NiZr3S6 in P-31c was studied in DFT-r2SCAN, where its calculated bandgap equals 0.00 eV.
Within r²SCAN+rVV10 shifted to the HSE06 gap, Rb₂PtS₂ in Immm is found to have a static refractive index n(0) of 2.25, an optical permittivity ε_opt of 5.08, a RI at 589 nm of 2.38, a double refraction at long wavelengths of 0.549, a birefringence Δn at 589 nm of 0.689 and a lowest photon energy with direct absorption coefficient α_dir ≥ 1 μm⁻¹ of 3.10 eV.
Within DFT-r2SCAN, Sc2Zr2BiSb in I4mm is found to have an ε_2 at 3 eV excluding the intraband (Drude) term of 14 and an ε_2 at 5 eV excluding the intraband (Drude) term of 11.
Dy₂CdGe₄O₁₂ in P-1 was studied in DFT-HSE06 (remark: 4f levels left out), where its calculated lowest direct bandgap equals 4.75 eV.
ZrCrGe in Pnma was studied in r²SCAN + SOC, where its MAE/V equals 0.12 MJ/m³ and its magnetic anisotropy energy (MAE) equals 0.039 meV per magnetic atom.
Within r²SCAN+rVV10 shifted to the HSE06 gap, K₂Tl₂SnCl₆ in C2/m is found to have a lowest photon energy with direct absorption coefficient α_dir ≥ 1 μm⁻¹ of 3.63 eV, a calculated energy difference ΔE (absorption onset minus band gap) of 0.15 eV, a lowest photon energy with direct absorption coefficient α_dir ≥ 10 μm⁻¹ of 3.93 eV, an α_direct at λ = 589 nm of 0.00 per μm and an ideal solar cell efficiency for a 0.5 μm thick absorber with direct absorption only of 0.7 %.
Sc₃TeS in P2₁/m was studied in DFT-r2SCAN, where its volume-specific absorption cross-section σ_abs/V of a small sphere in H₂O (400–700 nm) equals 24 μm²/μm³ and its volume-specific absorption cross-section σ_abs/V of a small sphere in H₂O (700–1350 nm) equals 7.4 μm²/μm³.
Within DFT-HSE06, FrCdP in P4/nmm is found to have a calculated lowest direct bandgap of 1.04 eV, a calculated E_gap with SO coupling of 0.95 eV and a calculated lowest direct bandgap including spin-orbit interaction of 0.97 eV.